## Ni2GaP(001) surface (space group P21/c, No. 14), 7.8 Å film
r²SCAN+rVV10 results
calculated band gap: 0.00 eV

## IrCo7Ni2(110) surface (space group C2/m, No. 12), 9.8 Å film
HISS results
calculated band gap: 0.00 eV

## Zr6N2O(001) surface (space group Pnnm, No. 58), 9.7 Å film
HSE06 results
calculated band gap: 0.00 eV

## Nb2IrS6 (space group C2/m, No. 12), 2D form, 1 layer
vdW-DF results
calculated band gap: 0.00 eV

## In3Ga2As3Sb2(100) surface (space group Imm2, No. 44), 8.6 Å film
LDA results
calculated band gap: 0.52 eV

## Rh8Ni(001) surface (space group I4/mmm, No. 139), 7.5 Å film
HSE06 results
calculated band gap: 0.00 eV

## La3Fe2N3P2(100) surface (space group I4/mmm, No. 139), 5.6 Å film
HSE06 results
calculated band gap: 0.00 eV

## Ta2NiAl3(10-10) surface (space group P63/mmc, No. 194), 8.8 Å film
PBEsol results
calculated band gap: 0.00 eV

## CaPtZn3(110) surface (space group Cmcm, No. 63), 15.4 Å film
HSE06 results
calculated band gap: 0.00 eV

## WIr2Ga, (110)-cut slab, about 10 Å thick, with Sn for the outermost Ga
HSE06 results
calculated band gap: 0.00 eV

## Ti3C2N (space group Immm, No. 71)
r²SCAN-L results
calculated band gap: 0.00 eV

## Na2CdTiO4(100) surface (space group I-4, No. 82), 7.6 Å film
HSE06 results
calculated band gap: 3.56 eV

## Al2BP3, (100)-cut slab, about 7 Å thick (on the ordered crystal's own axes), with As for the outermost P
TASK results
calculated band gap: 1.19 eV

## Ga2AlSb3(10-10) surface (space group P63mc, No. 186), 3.7 Å film
HSE06 results
calculated band gap: 1.93 eV

## M-type GdTaO4(010) surface, 11.0 Å film
r2SCAN results
calculated band gap: 3.89 eV

## Sc3MnC3(001) surface (space group Cmcm, No. 63), 7.0 Å film
HSE06 results
calculated band gap: 0.00 eV

## BiSb3Se4Te2 (space group Cm), sheet, 3 layers
r²SCAN+D3(BJ)-ATM results
calculated band gap: 0.82 eV

## Ca2ScBiO6(010) surface (space group P21/c, No. 14), 5.8 Å film
HSE06 results
calculated band gap: 3.08 eV

## Co2CuAl3(101) surface (space group P4/mmm, No. 123), 8.1 Å film
PBEsol results
calculated band gap: 0.00 eV

## Pd5PtGe8 (space group P2/m, No. 10)
PBEsol results
calculated band gap: 0.00 eV

## Nb3PdS6 (space group R-3, No. 148)
HSE06 results
calculated band gap: 0.00 eV

## MgSc2N(11-20) surface (space group P63/mmc, No. 194), 8.0 Å film
r²SCAN+D3(BJ)-ATM results
calculated band gap: 0.00 eV

## PtCo3Si2 (space group Pmc21, No. 26)
PBEsol results
calculated band gap: 0.00 eV

## SrY2F8 (space group C2, No. 5)
TM results
calculated band gap: 6.50 eV